DFT results

According to RPBE, Ta-site Al at the (11-21) twin boundary in TaN (WC structure type) (0.66 nm² per solute atom) (remark: not checked against measurements) has an impurity segregation energy at the most favourable site with respect to a substitutional lattice site in bulk TaN (negative = exothermic) of -1.31 eV.